Calculated properties

compound	theory	result
YTaO4(−111) (M′-fergusonite type)/Au(111) interface	r²SCAN+rVV10 with HSE06 band edges	n-type Schottky barrier 2.42 eV
tetragonal Ag2BaGeS4(110)/rhombohedral Ge4As2Te7(0001)	r²SCAN+rVV10	work of separation (WoS) 0.45 J m-2; shortest interfacial contact distance 2.67 Å; dipole potential step across the interface 0.33 eV